First-principles data

a-InGaO (In:Ga = 1:2), O atom (bonded to 2 In and 1 Ga; 3.50 Å from the defect) at interstitial H (charge +1; as a hydroxyl; nearest metals Ga at 2.5 Å, In at 2.6 Å, In at 2.6 Å, In at 2.9 Å and In at 2.9 Å)
functional: r2SCAN
remark: not checked against measurements; a learned potential made the glass; includes a lasting rearrangement of the glass; without the cell's charged background, about 0.2 eV higher per unit of positive charge; with the core hole its sign may differ
initial-state O 1s binding-energy shift (relative to its element's mean in the defect-free film): -0.50 eV
initial-state O 1s binding-energy shift (relative to the same atom without the defect): 0.03 eV

a-GaZnO (Ga:Zn = 5:1), O atom (bonded to 2 Ga and 1 Zn; 2.14 Å from the defect) at an O vacancy (charge +2; the missing O was bonded to 3 Ga; nearest metals Ga at 2.3 Å, Ga at 2.3 Å, Ga at 2.6 Å, Ga at 2.8 Å and Ga at 3.5 Å)
functional: r2SCAN
remark: not checked against measurements; a learned potential made the glass; without the cell's charged background, about 0.2 eV higher per unit of positive charge; with the core hole its sign may differ
initial-state O 1s binding-energy shift (relative to its element's mean in the defect-free film): 0.21 eV
initial-state O 1s binding-energy shift (relative to the same atom without the defect): 0.15 eV

amorphous indium gallium zinc oxide with an atomic ratio of In:Ga:Zn = 3:1:1, O atom (neighbours Zn at 2.18 Å (which has 5 O), In at 2.18 Å (5 O), In at 2.19 Å (6 O), In at 2.41 Å (5 O); 3.36 Å from the defect) at an O vacancy holding one H (charge -1; as H on metal; the missing O was bonded to 3 In and 1 Ga; nearest metals Ga at 1.4 Å, In at 2.0 Å, In at 2.5 Å, In at 3.6 Å and Ga at 3.9 Å)
functional: r2SCAN
remark: not checked against measurements; a learned potential made the glass; metals trap two of the electrons, and in HSE06 such forms are almost never as stable as charge +1; without the cell's charged background, about 0.2 eV higher per unit of positive charge; with the core hole its sign may differ
initial-state O 1s binding-energy shift (relative to its element's mean in the defect-free film): 0.07 eV
initial-state O 1s binding-energy shift (relative to the same atom without the defect): 0.46 eV

amorphous indium gallium zinc oxide with an atomic ratio of In:Ga:Zn = 1:1:4, O atom (bonded to 1 In and 3 Zn; 3.18 Å from the defect) at an O vacancy (charge +2; the missing O was bonded to 1 In, 1 Ga and 1 Zn; nearest metals Ga at 1.9 Å, In at 2.1 Å, Zn at 2.3 Å, Zn at 3.2 Å and Zn at 3.3 Å)
functional: r2SCAN
remark: not checked against measurements; a learned potential made the glass; includes a lasting rearrangement of the glass; without the cell's charged background, about 0.2 eV higher per unit of positive charge; with the core hole its sign may differ
initial-state O 1s binding-energy shift (relative to its element's mean in the defect-free film): 0.36 eV
initial-state O 1s binding-energy shift (relative to the same atom without the defect): 0.18 eV